{"formula": "Sn2TiO4", "sg": "P42/mbc", "case": "Si substituting for Ti, 1 in 4", "xc": "BLYP", "remark": "doubtful: it includes the strain energy of another functional's geometry", "substitutional energy [eV]": 2.7}
{"formula": "ordered Ta₀.₅Nb₀.₅Ni₃", "sg": "Cmmm, orthorhombic", "xc": "DFT (PBEsol)", "average volume per atom [Å^3/atom]": 12}